[r²SCAN+rVV10] Ba4Bi2O (P21/m): elastic constant C11 = 42.5 GPa, elastic constant C12 = 9.7 GPa, elastic constant C13 = 15.4 GPa, elastic constant C22 = 40.3 GPa, elastic constant C23 = 12.3 GPa, elastic constant C33 = 62.9 GPa
[DFT (r2SCAN)] monoclinic Ga₂Ba₂SiO₇ (P2₁): closest Si–O contact distance = 1.60 Å, closest Ga–O contact distance = 1.78 Å, closest Ba–O contact distance = 2.57 Å
[r²SCAN+rVV10] Ba2AuPaTe5 (Cmc21): mean Bader effective charge Q_B of Ba = 1.39 e, mean Bader effective charge Q_B of Au = -0.43 e, mean Bader effective charge Q_B of Pa = 1.89 e, mean Bader effective charge Q_B of Te = -0.85 e
[DFT (r2SCAN)] monoclinic AlNa₂RbF₆ (P2₁/c): electron density-of-states effective mass = 0.55 m_0, N_c at 300 K = 1e+19 cm⁻³, splitting between the lowest and second-lowest conduction bands = 1.91 eV, effective mass of holes = 17 m_0, m*_DOS,h = 17 m_0, N_v at 300 K = 1.7e+21 cm⁻³
[r²SCAN+rVV10] triclinic C₂₄H₃₀S₂Se₄ (P-1): energy separation ΔE to the next valence band = 1.16 eV
[r²SCAN+rVV10] monoclinic InY₂Rb₃S₆ (C2/m): electron density-of-states effective mass = 2.9 m_0, N_c at 300 K = 1.2e+20 cm⁻³, splitting between the lowest and second-lowest conduction bands = 0.83 eV, effective mass of holes = 1.7 m_0, m*_DOS,h = 2.6 m_0, N_v at 300 K = 1e+20 cm⁻³
[r²SCAN+rVV10] rhombohedral AlPtCaBa (R3m): bulk modulus B = 26 GPa
[DFT (r2SCAN)] monoclinic CuCo₂La₃ (P2₁/c): average Bader volume per La atom = 25.1 Å3, average Bader volume per Co atom = 20.2 Å3, average Bader volume per Cu atom = 22.6 Å3
[DFT (r2SCAN)] triclinic VTa₄Ti₂ (P-1): average Bader volume per Ti atom = 12.3 Å3, average Bader volume per Ta atom = 20.5 Å3, average Bader volume per V atom = 14.4 Å3
[r²SCAN+rVV10] monoclinic Tl₃K₂CsI₆ (C2/m): Cs-site V_zz = -2.56 ×10²¹ V/m², EFG asymmetry parameter η at the Cs site = 0.10, absolute value of eQV_zz/h at the cesium nucleus = 0.213 MHz, highest pure quadrupole resonance frequency of cesium = 0.046 MHz, K-site V_zz = -0.38 ×10²¹ V/m², EFG asymmetry parameter η at the K site = 0.05
[r²SCAN+U] monoclinic RhCu₂BaF₈ (C2/m): absolute value of eQV_zz/h at the copper nucleus = 35.3 MHz, highest pure quadrupole resonance frequency of copper = 17.6 MHz, Rh-site V_zz = 4.27 ×10²¹ V/m², EFG asymmetry parameter η at the Rh site = 0.30
[DFT (r2SCAN)] orthorhombic ReLi₂Cl₆ (Pnnm): cell volume per atom = 21.8 Å3/atom
[r²SCAN+U+rVV10] monoclinic NiMgI₄ (P2/m): Ni-projected spin moment magnitude from a calculation with spin-orbit coupling = 1.54 μB
[r²SCAN+rVV10] orthorhombic Sr₃As₄ (Fdd2): elastic constant C11 = 76.5 GPa, elastic constant C12 = 27.7 GPa, elastic constant C13 = 22.2 GPa, elastic constant C22 = 79.7 GPa, elastic constant C23 = 25.9 GPa, elastic constant C33 = 80.2 GPa
[DFT (r2SCAN)] tetragonal Ru₄ScGe₃ (I4/mmm) (remark: metallic, and in good metals electrons carry most of the heat): bulk/shear modulus ratio = 2.38, P-wave velocity V_P = 5.86 km s⁻¹, transverse elastic wave velocity v_t = 3.04 km s⁻¹, mean sound velocity v_m = 3.41 km s⁻¹, T_D = 420 K, κ_ph,min = 1.1 W m-1 K-1
[DFT (r2SCAN)] tetragonal Au₄AgCa₂Ge₃ (P-4m2): L* value = 79, CIE a* = 0.00, b* value = 7, CIELAB chroma C* = 7